Within r²SCAN+rVV10, a C atom (bonded to 3 H and N; one of 8 alike) of intact adsorbed Hf(NMe2)4 on amorphous HfO$_2$ bearing 6.7 fluorine atoms per square nanometer (θ = 0.84 nm⁻²) (remark: one small patch, and a learned potential made the glass; the surface is metastable, as it has a lower form) is found to have a d$_{min}$(C–H) of 1.09 Å, a longest C-H bond distance of 1.10 Å, a bonded C–N distance of 1.45 Å and a perpendicular height above the outermost heavy atom of the adsorbate-free substrate of 2.1 Å.
Within r²SCAN+rVV10, a C atom (bonded to 3 H and C; one of 6 alike) of intact adsorbed 2,2,6,6-tetramethyl-3,5-heptanedione (enol) on clean (111) surface of copper (θ = 0.67 nm⁻²) is found to have a d$_{min}$(C–H) of 1.09 Å, a longest C-H bond distance of 1.10 Å, a length of the C–C bond of 1.54 Å and a perpendicular height above the outermost heavy atom of the adsorbate-free substrate of 3.5 Å.